First-principles data

TiGe [Cmcm] by r²SCAN → color coordinate L* 74, a* coordinate in CIELAB color space 3, CIE b* 7, CIELAB chroma C* 8
Co3IrTe8 [C2/m] by r²SCAN+rVV10 → color coordinate L* 78, a* coordinate in CIELAB color space -2, CIE b* 2, CIELAB chroma C* 3
Ti3Ir2Ga3 [P-62m] by r²SCAN → color coordinate L* 80, a* coordinate in CIELAB color space 4, CIE b* 5, CIELAB chroma C* 6
Ca2RhGa3 [R-3m] by r²SCAN → color coordinate L* 79, a* coordinate in CIELAB color space 4, CIE b* 5, CIELAB chroma C* 6
HfFeSi2 [Pnma] by r²SCAN → color coordinate L* 79, a* coordinate in CIELAB color space -1, CIE b* 6, CIELAB chroma C* 6
Sr2Rh3PtSn4 [P-4m2] by r²SCAN → color coordinate L* 78, a* coordinate in CIELAB color space 2, CIE b* 9, CIELAB chroma C* 9
Ba3Sn11 [Immm] by r²SCAN → color coordinate L* 84, a* coordinate in CIELAB color space -1, CIE b* 0.00, CIELAB chroma C* 1
Sr3Cu2In9 [Immm] by r²SCAN → color coordinate L* 83, a* coordinate in CIELAB color space 0.00, CIE b* -2, CIELAB chroma C* 2
Ba2AlGe2 [Ibam] by r²SCAN → color coordinate L* 67, a* coordinate in CIELAB color space 1, CIE b* 1, CIELAB chroma C* 2
Sr3Au4As2 [C2/m] by r²SCAN+rVV10 → color coordinate L* 73, a* coordinate in CIELAB color space -2, CIE b* -1, CIELAB chroma C* 2
SmRhIn [P-62m] by r²SCAN → color coordinate L* 76, a* coordinate in CIELAB color space -1, CIE b* -6, CIELAB chroma C* 6
HfCuGaAl [Pmmm] by r²SCAN → color coordinate L* 75, a* coordinate in CIELAB color space 1, CIE b* -3, CIELAB chroma C* 3
TiCu2Zn3 [P4/mmm] by r²SCAN → color coordinate L* 77, a* coordinate in CIELAB color space 3, CIE b* 6, CIELAB chroma C* 7
Sc2Pt2In [P4/mbm] by r²SCAN → color coordinate L* 79, a* coordinate in CIELAB color space 4, CIE b* 8, CIELAB chroma C* 9
Ta11Ru [Immm] by r²SCAN → color coordinate L* 78, a* coordinate in CIELAB color space 1, CIE b* 2, CIELAB chroma C* 2
Zr2MnRh [P4/mmm] by r²SCAN → color coordinate L* 79, a* coordinate in CIELAB color space 1, CIE b* 10, CIELAB chroma C* 10
ScNiZn2 [Cmcm] by r²SCAN → color coordinate L* 80, a* coordinate in CIELAB color space -2, CIE b* -3, CIELAB chroma C* 3
Zr6CuZn [Pm-3] by r²SCAN → color coordinate L* 84, a* coordinate in CIELAB color space 2, CIE b* 0.00, CIELAB chroma C* 2
CaSc2Ga6 [Immm] by r²SCAN → color coordinate L* 79, a* coordinate in CIELAB color space -1, CIE b* -2, CIELAB chroma C* 2
CaGaAl [Pnma] by r²SCAN → color coordinate L* 81, a* coordinate in CIELAB color space -2, CIE b* -4, CIELAB chroma C* 4
Y2MgCu2 [P4/mbm] by r²SCAN → color coordinate L* 78, a* coordinate in CIELAB color space 3, CIE b* 2, CIELAB chroma C* 4
Ag5Al [Pmmn] by r²SCAN → color coordinate L* 90, a* coordinate in CIELAB color space 4, CIE b* 11, CIELAB chroma C* 12
Ru4CuGa5 [P4/mmm] by r²SCAN → color coordinate L* 70, a* coordinate in CIELAB color space 0.00, CIE b* -3, CIELAB chroma C* 3
Ca2Pd2Ag3 [C2/m] by r²SCAN → color coordinate L* 76, a* coordinate in CIELAB color space 3, CIE b* 3, CIELAB chroma C* 4